Simulation summary

Q: What does DFT-r2SCAN give for Ca2Pd3Au (R-3m, rhombohedral)?
A: The root-mean-square Fermi velocity is 5.94 10⁵ m/s, the plasma frequency along a is 3.90 eV, the plasma frequency along b is 3.90 eV and the plasma frequency along c is 4.89 eV.

Q: What does DFT-HSE06 give for cubic KTaO3?
A: The net moment is 0.0 μB/atom.

Task: estimate the Boltzmann equation in r²SCAN+rVV10, with Cu's mass set to 9 result for Cu2SiTe3 (Cc, monoclinic) (temperature: 300, mass of: Cu, mass: 9.0).
Answer: mean lattice thermal conductivity at 300 K by the Boltzmann equation in r2SCAN, with one element's mass changed 16.86 W/(m K), lattice thermal conductivity in its best direction at 300 K by the Boltzmann equation in r2SCAN, with one element's mass changed 17.90 W/(m K), lattice thermal conductivity in its worst direction at 300 K by the Boltzmann equation in r2SCAN, with one element's mass changed 16.21 W/(m K), ratio of the best direction's lattice thermal conductivity to the worst's at 300 K by the Boltzmann equation in r2SCAN, with one element's mass changed 1.10, mean lattice thermal conductivity with one isotope of each element at 300 K by the Boltzmann equation in r2SCAN, with one element's mass changed 18.00 W/(m K) and mean width of the phonons, as a share of their frequency, at 300 K by the Boltzmann equation in r2SCAN, with one element's mass changed 1.30 %

Q: What does DD-r²SCANH with spin-orbit coupling give for K2PdO2 (Immm, orthorhombic)?
A: The excess of the least direct gap over the band gap by DD-r2SCANH is 0.20 eV.

Q: What does r²SCAN+rVV10 give for the (11-3) face of monoclinic SrBiO3?
A: The surface energy is 0.9 J/m2.

Task: estimate the DFT-r2SCAN result for La2IrO6 (P21/c, monoclinic).
Answer: free path beyond which half of the heat is carried at 300 K by the Boltzmann equation in r2SCAN 37.1 nm and share of the heat-carrying phonons' scattering that is by four-phonon collisions at 300 K by the Boltzmann equation in r2SCAN 4.6 %

Task: estimate the AMSET without the carriers' screening of phonons (r²SCAN's bands fitted to HSE06's, with spin-orbit coupling) result for SiTe2 (C2/c, monoclinic).
Answer: share of polar phonons in the pure crystal's scattering of holes at 600 K 91 %, ratio of the best axis's peak power factor with holes at 600 K by AMSET to the worst axis's at that doping 1.5, peak power factor with holes at 600 K by AMSET along the best axis 8.3 μW/(cm K²), conductivity with 10¹⁹ holes per cm³ at 600 K by AMSET 56 S/cm and mobility with 10¹⁹ holes per cm³ at 600 K by AMSET 35 cm²/(V s)

Task: estimate the r²SCAN+rVV10 result for the (112) face of YTe2 (P4/nmm, tetragonal).
Answer: work function 4.0 eV